Task: estimate the r2SCAN result for orthorhombic CaMgNH (Imma).
Answer: energy relative to the ordered I-4m2 structure -111.7 meV per atom

Task: estimate the PET-OMat-S (machine-learned potential) result for orthorhombic In<sub>2</sub>AlSb<sub>3</sub> (C222).
Answer: energy relative to the ordered I-4m2 structure -1.719 meV per atom

Task: estimate the LDA result for orthorhombic Ga<sub>3</sub>PSb<sub>2</sub> (C222).
Answer: energy relative to the ordered I-4m2 structure -8.272 meV per atom

Task: estimate the SCAN result for orthorhombic HfSnS<sub>4</sub> (I2<sub>1</sub>2<sub>1</sub>2<sub>1</sub>) (remark: doubtful: it includes the strain energy of another functional's geometry).
Answer: energy relative to the ordered I-4m2 structure -10.35 meV per atom

Task: estimate the PBEsol result for orthorhombic Ga<sub>3</sub>As<sub>2</sub>Sb (C222).
Answer: energy relative to the ordered I-4m2 structure -1.053 meV per atom

Task: estimate the LDA result for orthorhombic Al<sub>3</sub>PAs<sub>2</sub> (C222) (remark: doubtful: it includes the strain energy of another functional's geometry).
Answer: energy relative to the ordered I-4m2 structure -0.549 meV per atom

Q: What does PBEsol give for orthorhombic Al<sub>2</sub>BP<sub>3</sub> (C222<sub>1</sub>) (atomic ordering with C2 symmetry)?
A: The energy relative to the ordered I-4m2 structure is -82.08 meV per atom.

Task: estimate the r2SCAN result for TiMoN (C2) (remark: doubtful: it includes the strain energy of another functional's geometry).
Answer: energy relative to the ordered I-4m2 structure -11.39 meV per atom

Q: What does PBE0 give for GeSc2Te4 (Cmme) (remark: doubtful: it includes the strain energy of another functional's geometry)?
A: The energy relative to the ordered I-4m2 structure is 12.09 meV per atom.